Computed values

Crystal	Space group	System	Theory	Remark	Result
YGa4Al	Pmma	Ni at the Al position (NiAl), 1 out of 4	PBEsol	-	electronic density of states near the Fermi level (within about 0.4 eV) 0.387 states/eV per atom
L12 TiPt3	Pm-3m	-	OFR2	-	electronic density of states near the Fermi level (within about 0.4 eV) 0.719 states/eV per atom
CoPTe	P21/c	(010) surface, 11.5 Å film	mBEEF	-	electron affinity 4.94 eV
Ba3Ti4O9	R-3m	neutral Ba vacancy (9-fold site), 32-atom cell	WC	-	electronic density of states near the Fermi level (within about 0.4 eV) 0.408 states/eV per atom; spin polarization near the Fermi level 29.92 %; total magnetic moment per cell 3.961 Bohr magnetons; maximum site-projected spin moment 0.767 Bohr magnetons
Sc3NiGa3Si2	P31m	-	PBEsol+DMFT	-	highest long-lived on-site d-electron moment in the paramagnetic (PM) phase 0.068 Bohr magnetons; maximum short-time (τ = 0) d-shell moment 0.999 Bohr magnetons
Ti2Ta2CoAl7	Imm2	-	HISS	-	electronic density of states near the Fermi level (within about 0.4 eV) 0.319 states/eV per atom; spin polarization near the Fermi level -3.18 %; maximum site-projected spin moment 1.933 Bohr magnetons
Fe2Co	P-3m1	-	r2SCAN	-	electronic density of states near the Fermi level (within about 0.2 eV) 0.345 states/eV per atom; spin polarization near the Fermi level -24.83 %; maximum site-projected spin moment 2.946 Bohr magnetons
Fe2CoNi2	R-3m	(10-11) surface, 8.5 Å film	PBEsol	doubtful: the cells may differ in a second way, such as a distortion that only some of them made, so their differences needn't come from the stated change	work function φ 4.74 eV
Ta3TiC3Si	Cm	neutral Ta vacancy defect (VTa) (site 3 of 3), simulation box of 24 atoms	HSE06	-	electronic density of states near the Fermi level (within about 0.4 eV) 0.235 states/eV per atom
RbAgF3	I4/mcm	O substituting for F (site 2 of 2), 4.17% O	LDA	-	electronic density of states near the Fermi level (within about 0.4 eV) 0.344 states/eV per atom
alpha-quartz GeO2	-	(10-11) surface, thickness t = 3.4 Å	PBEsol	-	electron affinity 6.08 eV
AgIn3P2Te2	P-4m2	Pb at the In position (PbIn) (next to 2 P and 2 Te), 1 out of 12	r2SCAN	-	length of lattice vector a 4.347 Å; cell length c 12.72 Å; mean distance between the dopant and its 4 nearest neighbours 2.862 Å; relative change in volume per atom 1.332 %
Co2Ni7	P-31m	-	LDA	-	electronic density of states near the Fermi level (within about 0.2 eV) 1.303 states/eV per atom; spin polarization near the Fermi level -75.40 %; maximum site-projected spin moment 1.591 Bohr magnetons
Ba2SrSeO6	Fm-3m	P at the O position (PO), 1 out of 24	DD-r2SCANH	doubtful: the run may have ended in a false, metastable or unconverged electronic or spin state	theoretical largest gap near EF 2.797 eV; theoretical energy separation between the highest filled and lowest empty states 0.000 eV; maximum site-projected spin moment 0.402 Bohr magnetons
BiTeSe4	P2/m	nanosheet, 2L	LDA	-	work function φ 5.68 eV
Zn6S5Se	C222	-	r2SCAN	-	length of lattice vector a 5.437 Å; cell parameter along the b axis 16.29 Å; cell length c 5.436 Å